First-principles data

1. Si0.5Ge0.5(100)(2×1) at 1 ML H coverage (one H on each dimer atom), reaction Ge-H* + SiH3Cl → Ge-SiH3* + HCl, slab cell with a surface area of 1.22 nm²: r2SCAN+rVV10 (remark: one random arrangement of the alloy) newly formed Si-Ge bond length in the product 2.37 Å